First-principles data

## α-cristobalite SiO2(101) surface with a single-silanol density of 4.9 nm⁻², reaction O-SbCl2* + Sb(SiMe3)3 → O-SbCl(Sb(SiMe3)2)* + SiMe3Cl (ligand swap with a co-reactant; following O-H* + SbCl3 → O-SbCl2* + HCl; the grafted Sb is bonded to one O of the surface), surface cell area 1.63 nm²
r2SCAN+rVV10 results
transition-state interatomic distance of the Sb–Sb bond made in the reaction: 2.84 Å
transition-state interatomic distance of the Si–Cl bond made in the reaction: 2.44 Å
TS bond length of the Sb–Si bond that is cleaved: 3.04 Å
TS bond length of the Sb–Cl bond that is cleaved: 2.97 Å
minimum possible magnitude of the imaginary frequency at the saddle point: 104 cm-1